Calculated properties

r2SCAN run on Cr5Pt3 [Cmmm, #65] finished: mean Bader basin volume V_Bader of Cr = 11.0 Å3, mean Bader basin volume V_Bader of Pt = 19.8 Å3
r2SCAN+U shifted to the HSE06 gap run on Fe-langasite Ba3Fe3TaSi2O14 finished: long-wavelength limit of the optical refractive index n∞ = 1.87, high-frequency dielectric constant ε∞ = 3.48, index of refraction at 589 nm = 1.91, Δn (long-wavelength limit) = 0.052, optical anisotropy Δn (589 nm) = 0.061, νd = 28
r2SCAN+rVV10 run on Li2BiNpTe4 [P2/m, #10], 237Np Mössbauer parameters finished: isomer shift (IS) at the Np site relative to NpAl2 = 22 mm/s
r2SCAN+rVV10 run on HfSnCl6 [P-31c] finished: E_f = -1.80 eV/atom
r2SCAN+rVV10 run on Rb5InI6 [C2/m, #12] finished: electron effective mass in a direction tilted 3 degrees from the a axis = 0.81 m₀, conduction-band effective mass along b = 0.86 m₀, me* (3° from c*) = 2.4 m₀
r2SCAN run on ordered Ti2Ga0.5Al0.5 [C2/m, #12] finished: mean Bader basin volume V_Bader of Ti = 14.1 Å3, mean Bader basin volume V_Bader of Ga = 21.4 Å3, mean Bader basin volume V_Bader of Al = 19.7 Å3
r2SCAN+rVV10 run on CsKAsP2 [Fmmm, #69] finished: mean Bader charge on cesium atoms = 0.74 e, mean Bader charge on potassium atoms = 0.79 e, mean Bader charge on arsenic atoms = -0.38 e, mean Bader charge on phosphorus atoms = -0.57 e
r2SCAN+rVV10 run on CsCuMgS2 [Cmme, #67] finished: energy separation between the two highest valence bands = 0.31 eV
r2SCAN run on SrReN3 [C2/c] finished: effective mass of holes at an angle of 7° to [101] = 5.8 m₀, m* of holes at 23° from the c-axis = 7.1 m₀, b-axis hole mass mh,b = 13 m₀
r2SCAN+rVV10 run on Cs3Ce2AgSe6 [C2/m, #12] finished: mean Bader basin volume V_Bader of Cs = 37.1 Å3, mean Bader basin volume V_Bader of Ag = 22.1 Å3, mean Bader basin volume V_Bader of Ce = 19.7 Å3, mean Bader basin volume V_Bader of Se = 36.1 Å3
r2SCAN run on TiTa2Ir [Ama2, #40] finished: 400–700 nm absorption cross section per volume of a sphere in water in the small-particle limit = 10 μm²/μm³, 700–1350 nm absorption cross section per volume of a sphere in water in the small-particle limit = 3.3 μm²/μm³
r2SCAN+rVV10 run on Na4CeAc3S8 [R-3m, #166] finished: mn* parallel to the (001) plane = 9.2 m₀, effective mass of electrons along the crystallographic c axis = 48 m₀
r2SCAN run on ordered Ba0.5Sr0.5HCl [P4mm, #99] finished: computed minimum direct band gap = 4.16 eV
r2SCAN+rVV10 run on BaPdAgSb2 [I-4m2, #119] finished: interband ε2 at 3 eV = 8.4, interband ε2 at 5 eV = 6.3
r2SCAN+rVV10 run on C6H4O2N2 [P-1] finished: mean Bader charge on carbon atoms = 0.16 e, mean Bader charge on hydrogen atoms = 0.10 e, mean Bader charge on oxygen atoms = -0.42 e, mean Bader charge on nitrogen atoms = -0.27 e
r2SCAN+rVV10 run on Cs3PrSm2Se6 [C2/m, #12] finished: b-axis hole mass mh,b = 0.59 m₀, effective mass of holes in the a direction = 0.59 m₀, effective mass of holes along c* = 3.6 m₀
r2SCAN shifted to the HSE06 gap run on Zn2TiO4 [Imma] finished: long-wavelength limit of the optical refractive index n∞ = 2.13, high-frequency dielectric constant ε∞ = 4.53, index of refraction at 589 nm = 2.20, Δn (long-wavelength limit) = 0.134, optical anisotropy Δn (589 nm) = 0.159, νd = 21; vs experiment: Zn2TiO4 (Fd-3m): refractive index = 2.17 (at 589 nm)
r2SCAN run on Cr2FeGeN [Pmm2, #25] finished: total magnetic moment per atom = 0.00 μB/atom
r2SCAN run on FeRh4Zn2In [P4/mmm, #123] finished: total magnetic moment per atom = 0.57 μB/atom
r2SCAN run on Ba3IrO6 [C2/m, #12] finished: mean Bader basin volume V_Bader of Ba = 23.8 Å3, mean Bader basin volume V_Bader of Ir = 10.5 Å3, mean Bader basin volume V_Bader of O = 14.4 Å3
r2SCAN run on Y5Rh4Cu [P4/mmm, #123] finished: resistivity–mean free path product along the worst axis = 21.7 ×10⁻¹⁶ Ω m²
r2SCAN+rVV10 run on BaAg2SbTe4 [I222, #23] finished: Ag 4d projected DOS at the Fermi level (states/eV per Ag atom) = 0.092, Ba 5d projected DOS at the Fermi level (states/eV per Ba atom) = 0.12, Sb 5s projected DOS at the Fermi level (states/eV per Sb atom) = 0.48, Sb 5p projected DOS at the Fermi level (states/eV per Sb atom) = 0.080, Te 5s projected DOS at the Fermi level (states/eV per Te atom) = 0.012, Te 5p projected DOS at the Fermi level (states/eV per Te atom) = 0.72
r2SCAN+rVV10 shifted to the HSE06 gap run on C14H14F3NO2 [P-1, #2] finished: RI at 589 nm (vibration direction 38° from b) = 1.59, principal index of refraction at λ = 589 nm with vibration direction 26° from c = 1.71, refractive index at 589 nm for light polarized at 16° to a = 1.76
r2SCAN run on MnU2N3 [Immm, #71] finished: unscreened Drude plasma frequency ħω_p = 2.60 eV, lowest bare plasma energy over all polarisations = 1.66 eV, position of the lowest plasmon resonance = 14.56 eV, solar energy absorption of an opaque layer = 57 %, light transmittance τv of a 10 nm layer = 43 %, spectral extent of optical hyperbolicity = 0.00 eV
r2SCAN with spin–orbit coupling run on La(H2PO2)3·H2O [P-1] finished: electronic band gap at the r2SCAN+SOC level = 5.76 eV
r2SCAN+U run on Cs2LiTiF6 [C2/m, #12] finished: μ_Ti = 0.71 Bohr magnetons
r2SCAN+rVV10 run on C10H22N2O4Zn [C2/c] finished: mean Bader basin volume V_Bader of N = 8.8 Å3, mean Bader basin volume V_Bader of H = 6.3 Å3, mean Bader basin volume V_Bader of Zn = 10.4 Å3, mean Bader basin volume V_Bader of C = 8.1 Å3, mean Bader basin volume V_Bader of O = 16.8 Å3
r2SCAN run on Pt3B [P2221] finished: shear modulus μ = 63.5 GPa, Young's modulus E = 176 GPa, Poisson's ratio σ = 0.38, volumetric mass density = 18 g/cm^3, inverse volume compressibility = 247 GPa, universal elastic anisotropy index = 2.2
r2SCAN+U shifted to the HSE06 gap run on MgCo2V2O8 [C2/m, #12] finished: long-wavelength limit of the optical refractive index n∞ = 2.16, high-frequency dielectric constant ε∞ = 4.68, index of refraction at 589 nm = 2.25, Δn (long-wavelength limit) = 0.105, optical anisotropy Δn (589 nm) = 0.117, νd = 18
r2SCAN+rVV10 run on Fr2PdH4 [P42/mnm] finished: E_f = -0.31 eV/atom
r2SCAN run on LaMgCu4Al2 [R-3m, #166] finished: plasma frequency = 5.19 eV, root-mean-square Fermi velocity = 5.04 ×10⁵ m/s, λ × ρ0 = 11.0 ×10⁻¹⁶ Ω m², plasma frequency along the direction where it is lowest = 3.39 eV, largest intraband plasma frequency = 5.88 eV, ρ0λ along the best axis = 9.16 ×10⁻¹⁶ Ω m²
r2SCAN+rVV10 run on AgCoTe2 [R-3m] finished: plasma frequency = 2.31 eV, root-mean-square Fermi velocity = 3.52 ×10⁵ m/s, λ × ρ0 = 35.0 ×10⁻¹⁶ Ω m², plasma frequency along the direction where it is lowest = 1.93 eV, largest intraband plasma frequency = 2.48 eV, ρ0λ along the best axis = 30.8 ×10⁻¹⁶ Ω m²